Calculated properties

optB86b-vdW predicts that the (0 0 1) facet of B20 nickel monosilicide (P2_13, cubic) (6.8 Å film) has an average DOS within approximately ±0.2 eV of the Fermi level of 0.386 states/eV per atom.
GGA-PBEsol gives the (110) surface of PtAl (P4/mmm) (18.1 Å film) an average DOS within approximately ±0.2 eV of the Fermi level of 0.329 states/eV per atom.
LDA predicts that the (001) surface of LiZn (Fd-3m) (5.9 Å film) has an average DOS within approximately ±0.2 eV of the Fermi level of 0.400 states/eV per atom.
PW91 predicts that PtPdGe2 (P21/m) has an average DOS within approximately ±0.2 eV of the Fermi level of 0.260 states/eV per atom.
r²SCAN gives the (1 1 0) facet of B33 ZrNi (Cmcm, orthorhombic) (9.3 Å film) an average DOS within approximately ±0.2 eV of the Fermi level of 0.731 states/eV per atom.
GGA-PBE predicts that the (0 1 0) facet of tungsten diphosphide (WP2) (Cmc2_1, orthorhombic) (11.1 Å film) has an average DOS within approximately ±0.2 eV of the Fermi level of 0.372 states/eV per atom.
GGA-PBEsol predicts that the (1 0 0) facet of ordered PtGe0.5Si0.5 (Pmn2_1, orthorhombic) (7.3 Å film) has an average DOS within approximately ±0.2 eV of the Fermi level of 0.409 states/eV per atom.
GGA-PBE predicts that the (0 0 1) facet of FeB-type titanium monosilicide (7.4 Å film) has an average DOS within approximately ±0.2 eV of the Fermi level of 1.013 states/eV per atom.